First-principles data

| formula | space group | system | theory | remark | result |
|---|---|---|---|---|---|
| CH₂NH(ads) → CHNH(ads) + H(ads) on Al/Cu-terminated η2-CuAl(001) in the b < c < a axis setting | - | - | harmonic transition-state theory on optB88-vdW//rev-vdW-DF2 | the same calculation in rev-vdW-DF2 missed its lab check on barriers | log₁₀ of the forward rate constant k_f (s⁻¹) at 200 °C 7.1; log₁₀ of the forward rate constant k_f (s⁻¹) at 300 °C 8.2; log₁₀ of the forward rate constant k_f (s⁻¹) at 400 °C 9.0; common logarithm of the rate constant of the back reaction in s⁻¹ per site, at 300 °C and unit coverages 10.4; log10 of the reactive sticking probability at 300 °C 0.0 |
| W | Pm-3n | Cr migration by the vacancy mechanism, on W's site, paired with a vacancy of W | RPBE on r²SCAN geometries | not checked against measurements | diffusion barrier along [100] 2.62 eV; E_m (3D), upper bound 2.70 eV; maximum saddle-point energy of the dopant-moving jumps, with the lowest dopant–vacancy pair as zero 2.56 eV; binding energy of the solute–vacancy pair (positive values mean binding) -0.01 eV |
| hydroxylated rutile-phase SnO₂(110) bearing 4.7 terminal and 4.7 bridging OH groups per nm² | - | reaction O-H* + Ti(NMe2)4 → O-Ti(NMe2)3* + HNMe2 (first ligand exchange), 1.29 nm² surface cell | rev-vdW-DF2//r²SCAN+rVV10 | not checked against measurements; sensitive to the slab's thickness | energy of reaction between isolated reactants and isolated products -0.80 eV; energy of the adsorbed products relative to the separated reactants, before desorption -1.43 eV; E_des (product) 0.62 eV |
| rutile TiO₂ | - | W incorporated on the Ti sublattice (W_Ti), charge 0, spin 1, about Cs symmetry, nucleus: Ti with 6 O at 1.99 to 2.06 Å, with the most spin | HSE06 | not checked against measurements | nuclear quadrupole coupling constant C_Q of ⁴⁷Ti 30.9 MHz; quadrupole asymmetry parameter 0.22 |
| RuSi | Pm3̄m, #221 | Sb incorporated on the Ru sublattice (Sb_Ru), chemical potentials bounded by the elemental phases or spontaneous vacancy formation, competing compounds not considered | r2SCAN | not checked against measurements; may not be converged with the cell's size | Sb impurity formation energy in the Ru-rich limit, referenced to bulk Sb 6.24 eV; Sb impurity formation energy in the Si-rich limit, referenced to bulk Sb 5.97 eV |
| amorphous indium-gallium oxide (3:1 In:Ga) | - | In atom (bonded to 6 O at 2.04 to 2.33 Å), quenched sample no. 6, free of defects | HSE06 on r²SCAN geometries | such values missed their lab check, which had only other elements; a learned potential made the glass; the sign means little, as η is near 1 | ¹¹⁵In C_Q 253 MHz |
| In-Ga-Zn oxide (amorphous, 1:2:1 metal atomic ratio) | - | O atom (neighbours Zn at 1.87 Å (which has 4 O), Ga at 1.90 Å (3 O), In at 2.04 Å (5 O); 3.27 Å from the defect) at an O vacancy (charge 0; the missing O was bonded to 2 Ga and 1 Zn; nearest metals Zn at 1.6 Å, Ga at 1.7 Å, Ga at 2.3 Å, Ga at 2.8 Å and Zn at 3.7 Å) | LAK with a full core hole on r²SCAN geometries | such values missed their lab check; a learned potential made the glass | O K-edge onset energy relative to that of the same atom in the defect-free cell -0.16 eV; shift in the center of gravity of the O K-edge absorption relative to the same atom without the defect 0.22 eV |
| monoclinic ZrO2 | P21/c | Nb on Zr's site next to a vacancy of O, charge +2, spin 1/2, on the O site with 3 Zr at a mean 2.09 Å, about C1 symmetry, nucleus: Zr with 6 O at 2.04 to 2.24 Å, 3.57 Å from the atom with the most spin | DD-PBE0 on HSE06 geometries | hardly checked against measurements for such a metal; the isotropic part lacks core polarization | b(⁹¹Zr) (axial hf coupling, A∥ = a + 2b) -2.41 MHz |
| 4H-SiC | - | Mg incorporated on the Si sublattice paired with vanadium incorporated on the Si sublattice, ground-state structure at each charge state q | r2SCAN | its two charges lie on unlike sites or axes; not checked against measurements | (2−/−) charge transition level above the VBM 1.88 eV; pressure dependence of the (-1/-2) level above E_V, d(E_T − E_V)/dP 13 meV/GPa; ∂(E_CBM − ε(-1/-2))/∂P -11 meV/GPa |
| gas-phase ligand-exchange reaction WO(CH₃)₃F + Al(CH₃)₃ → WO(CH₃)₄ + Al(CH₃)₂F | - | - | transition-state theory with Eckart tunneling on r²SCAN-D4//ωB97X-D3(BJ) | not checked against measurements; a lower saddle may exist; overstated, as the saddle lies below the reactants | log10 k at 100 °C (high-pressure limit, k in cm³ molecule⁻¹ s⁻¹) -15.0; log10 k at 200 °C (high-pressure limit, k in cm³ molecule⁻¹ s⁻¹) -15.0; log10 k at 300 °C (high-pressure limit, k in cm³ molecule⁻¹ s⁻¹) -15.0; log10 k at 400 °C (high-pressure limit, k in cm³ molecule⁻¹ s⁻¹) -15.0 |
| bare (101̄0) face of GaN | - | Ga atom (bonded to 3 C, and to N of the surface) of intact adsorbed GaMe3, at a coverage of 1.01/nm² | r²SCAN ΔSCF on r²SCAN+rVV10 geometries | its lab check passed, but had no case like this; its calibration, in a metal, may not carry over; at best metastable, as a reacted form is lower | Ga 2p3/2 core ionization energy (relative to the vacuum level of the surface with no adsorbate, calibrated using one experimental peak) 1120.89 eV |
| F/Pd(111) with 3.8 F atoms nm⁻² adsorbed on the originally clean surface | - | removal of one surface atom as Pd(g), 0.79 nm² surface cell | RPBE//r²SCAN+rVV10 | not checked against measurements; an upper bound; its electronic state is in doubt; r2SCAN+rVV10's magnetism here may be an artefact | ΔE_removal at the most favorable site found, with any ligands drawn from the surface 3.33 eV |
| Mg₃CdTe₄ | P4̄3m, #215 | Ru incorporated on the Mg sublattice (Ru_Mg), alloy with an ordered atomic arrangement | DD-RSH-CAM | - | nearest-neighbor Ru-Te distance (charge state -1) 2.77 Å; off-centre displacement of the Ru atom at charge -1 0.00 Å |
| amorphous Y2Si2O7 | - | reaction Si-O + HF → Si-F + H-O of one molecule with one Si-O bond, at one 1.65 Å bond picked for a low product, with the attacked Si bonded to 4 O, and the leaving O to 1 Si and 2 Y at angles of 92° and 122° to the bond | PBE0-D3(BJ) on r²SCAN+rVV10 geometries | a learned potential made the glass | calculated Γ-point band gap of the cell before the molecule is introduced 6.63 eV |
| h-BN | - | N-on-B antisite paired with a B monovacancy (N_B–V_B), at the measured lattice, charge 0, spin 1/2, about Cs symmetry, nucleus: B with 3 N at 1.38 to 1.55 Å, 3.7 Å from the atom with the most spin | HSE06 | in a test radical the isotropic part was over 25% off the all-electron value | smallest-magnitude principal value of the ¹¹B hyperfine tensor -1.11 MHz; boron-11 HFC principal value (second largest in magnitude) 1.90 MHz; ¹¹B principal hyperfine component A_zz (largest in magnitude) 16.6 MHz; core-polarization correction to the ¹¹B Fermi-contact hyperfine coupling -0.40 MHz |
| aqueous [TiO(C6H4NO2)(OH)3]²⁻ | - | octahedral, singlet, ligand bound by 1 carboxyl O and 1 ring N; ligand, in any protonation state: picolinate | B3LYP-D4/C-PCM with 12 explicit outer waters | - | average distance between Ti and the coordinating ring N of the ligand 2.349 Å; d_av(Ti–O_carboxyl) 2.514 Å; average Ti=O bond length 1.690 Å; average Ti–OH bond length 1.963 Å; number of hydrogen bonds donated to outer-sphere water molecules 1; number of hydrogen bonds donated to the solute by outer-shell water molecules 9 |